Computed values

r2SCAN meta-GGA predicts that rhombohedral V2IrN (space group #160) has an average Bader volume of V of 8.6 Å^3, an average Bader volume of Ir of 18.5 Å^3 and an average Bader volume of N of 9.1 Å^3.

r2SCAN meta-GGA predicts that cubic MoMnIrGe (space group #216) has an average Bader volume of Mo of 14.5 Å^3, an average Bader volume of Mn of 10.0 Å^3, an average Bader volume of Ir of 18.8 Å^3 and an average Bader volume of Ge of 12.9 Å^3.

r2SCAN meta-GGA gives tetragonal La2ScRh3Ge4 (space group #115) an average Bader volume of La of 21.6 Å^3, an average Bader volume of Sc of 11.6 Å^3, an average Bader volume of Rh of 21.6 Å^3 and an average Bader volume of Ge of 19.5 Å^3.

r2SCAN+rVV10 predicts that triclinic C9H13Cl2N3O4PtS (space group #2) has an average Bader volume of N of 10.5 Å^3, an average Bader volume of H of 5.3 Å^3, an average Bader volume of Pt of 21.7 Å^3, an average Bader volume of C of 10.1 Å^3, an average Bader volume of O of 16.3 Å^3 and an average Bader volume of S of 10.1 Å^3.

r2SCAN+rVV10 predicts that monoclinic TcSO6F (space group #14) has an average Bader volume of Tc of 9.4 Å^3, an average Bader volume of S of 3.5 Å^3, an average Bader volume of O of 15.0 Å^3 and an average Bader volume of F of 14.7 Å^3.

r2SCAN meta-GGA gives NdCu4Al8 (space group I4/mmm) an average Bader volume of Nd of 19.5 Å^3, an average Bader volume of Cu of 18.2 Å^3 and an average Bader volume of Al of 13.3 Å^3.

r2SCAN meta-GGA predicts that Tl2Pb2OsO6 (space group C2/m) has an average Bader volume of Tl of 28.1 Å^3, an average Bader volume of Pb of 21.8 Å^3, an average Bader volume of Os of 10.4 Å^3 and an average Bader volume of O of 14.0 Å^3.

r2SCAN meta-GGA gives BaCu2P2 (space group I4/mmm) an average Bader volume of Ba of 22.6 Å^3, an average Bader volume of Cu of 13.3 Å^3 and an average Bader volume of P of 20.3 Å^3.

r2SCAN meta-GGA gives trigonal Cs2NaFeH6 (space group #164) an average Bader volume of Cs of 42.2 Å^3, an average Bader volume of Na of 10.3 Å^3, an average Bader volume of Fe of 11.5 Å^3 and an average Bader volume of H of 12.9 Å^3.

r2SCAN+U gives orthorhombic CeGdAl2O6 (space group #44) an average Bader volume of Ce of 15.8 Å^3, an average Bader volume of Gd of 13.9 Å^3, an average Bader volume of Al of 3.1 Å^3 and an average Bader volume of O of 11.6 Å^3.

r2SCAN meta-GGA predicts that hexagonal VCu2 (space group #191) has an average Bader volume of V of 10.6 Å^3 and an average Bader volume of Cu of 12.9 Å^3.

r2SCAN meta-GGA predicts that orthorhombic Ti4Mo3Ni (space group #47) has an average Bader volume of Ti of 10.4 Å^3, an average Bader volume of Mo of 20.6 Å^3 and an average Bader volume of Ni of 17.6 Å^3.

r2SCAN+U predicts that cubic Fr2NpI6 (space group #225) has an average Bader volume of Fr of 48.1 Å^3, an average Bader volume of Np of 21.1 Å^3 and an average Bader volume of I of 53.8 Å^3.

r2SCAN meta-GGA gives monoclinic BaCu3Ge2 (space group #12) an average Bader volume of Ba of 27.0 Å^3, an average Bader volume of Cu of 14.4 Å^3 and an average Bader volume of Ge of 22.0 Å^3.

r2SCAN meta-GGA gives rhombohedral Sc4NiZnGa2 (space group #166) an average Bader volume of Sc of 11.8 Å^3, an average Bader volume of Ni of 22.6 Å^3, an average Bader volume of Zn of 21.9 Å^3 and an average Bader volume of Ga of 25.5 Å^3.

r2SCAN meta-GGA predicts that rhombohedral RbCdF3 (space group #167) has an average Bader volume of Rb of 25.3 Å^3, an average Bader volume of Cd of 13.8 Å^3 and an average Bader volume of F of 15.5 Å^3.

r2SCAN meta-GGA predicts that Mg3Au3Zn2 (space group Immm) has an average Bader volume of Mg of 5.8 Å^3, an average Bader volume of Au of 28.6 Å^3 and an average Bader volume of Zn of 15.8 Å^3.

r2SCAN meta-GGA gives cubic PtBiAs (space group #198) an average Bader volume of Pt of 21.7 Å^3, an average Bader volume of Bi of 23.7 Å^3 and an average Bader volume of As of 19.9 Å^3.

r2SCAN meta-GGA gives Zr13Pt2 (space group P-1) an average Bader volume of Zr of 21.0 Å^3 and an average Bader volume of Pt of 29.0 Å^3.

r2SCAN meta-GGA predicts that monoclinic Sr3Pd2Ga4 (space group #12) has an average Bader volume of Sr of 20.1 Å^3, an average Bader volume of Pd of 29.6 Å^3 and an average Bader volume of Ga of 26.0 Å^3.

r2SCAN meta-GGA predicts that cubic YbCo2 (space group #227) has an average Bader volume of Yb of 14.5 Å^3 and an average Bader volume of Co of 15.2 Å^3.

r2SCAN meta-GGA gives monoclinic Sr2Rh3Sb2 (space group #12) an average Bader volume of Sr of 19.9 Å^3, an average Bader volume of Rh of 24.1 Å^3 and an average Bader volume of Sb of 26.3 Å^3.

r2SCAN meta-GGA predicts that AmSiF7 (space group P21) has an average Bader volume of Am of 17.0 Å^3, an average Bader volume of Si of 2.3 Å^3 and an average Bader volume of F of 13.7 Å^3.

r2SCAN meta-GGA gives orthorhombic Y2Ir (space group #62) an average Bader volume of Y of 17.4 Å^3 and an average Bader volume of Ir of 38.7 Å^3.